| Formula | System | Method | Remark | Mean length of the S atom's bonds to the host (in an adatom's place) [Å] | Mean S–host bond distance with S in the 2nd atomic layer [Å] |
|---|---|---|---|---|---|
| N-adatom 2×2 surface of GaN(0001), covered with H | neutral S atom on N's site, surface supercell of 1.05 nm² | r²SCAN+rVV10 | includes a rearrangement of the surface; the polar slab has an unscreened field | 2.49 | 2.37 |